Calculated properties

crystal	case	method	remark	net force on the projectile [eV/Å]	distance between the projectile and the nearest F atom [Å]	projectile depth below the topmost host atom (negative if above) [Å]	instantaneous projectile kinetic energy [eV]
silicon (111) terminated atop every surface silicon atom by hydrogen, with 7.8 hydrogen per nm² exchanged for fluorine	one impact of a neutral 25 eV Ar atom, normal incidence, aimed 0.1 Å from the highest Si atom, on a line passing 0.10 Å from an F 1.6 Å above the top and 0.10 Å from an Si at the top, slab at 0 K, at the moment of greatest force on the projectile	r2SCAN molecular dynamics	one trajectory, not a mean	32.9	1.52	-2.78	6.63